Compound, System, Theory, Remark, Result
low-cristobalite SiO₂(101) (single-silanol coverage: 4.9 nm⁻²), "band of the Si-O stretch of OH bonded to Si (mixed with the bend of OH bonded to Si; motion of the slab's own bonds; 5 modes per cell) at the reacting site before the step O-H* + Hf(MeCp)2Me(OMe) → O-Hf(MeCp)Me(OMe)* + MeCpH, 1.6 nm² cell", r2SCAN+rVV10, such values missed their lab check in r2SCAN+rVV10, intensity-weighted mean harmonic frequency 915 1/cm; vibrational wavenumber in the harmonic approximation with hydrogen exchanged for deuterium 873 1/cm
aminated monoclinic HfO₂(001) with 3.8 bridging NH₂ and 3.8 bridging OH per nm², "band of the O-H stretch of hydrogen-bonded OH bonded to two Hf (the lower in wavenumber of 2 such; one mode per cell) at the reacting site after the step N-H* + HfCl4 → N-HfCl3* + HCl, 1.1 nm² cell", PBEsol, such values missed their lab check in r2SCAN+rVV10; the product may have lower forms, harmonic vibrational frequency 2479 1/cm